First-principles data

Formula & Space group & Theory & a-axis length [Å] & Cell parameter along the c axis [Å] & observed \\
\hline
Bi4GeTe7 & P-3m1 & MS2 & 4.334 & 24.003 & a = 4.352, c = 23.925 Å (hexagonal) \\